Calculated properties

Formula, Space group, Theory, Remark, Electronic DOS in a window of about ±0.4 eV centered on the Fermi energy [states/eV per atom]
monoclinic MoNbS4, "Cm, monoclinic", r2SCAN+D3(BJ), doubtful, 0.408